Simulation summary

formula, space group, theory, number of 5p electrons per barium atom in filled states, mean energy of the filled barium 5p states measured from the Fermi level [eV], number of 3d electrons per nickel atom in filled states, mean energy of the filled nickel 3d states measured from the Fermi level [eV], number of 6d electrons per plutonium atom in filled states, mean energy of the filled plutonium 6d states measured from the Fermi level [eV]
Ba1 N4 Ni1 Pu2, Cmcm, r2SCAN, 5.9, -13.03, 8.4, -2.43, 1.8, -3.31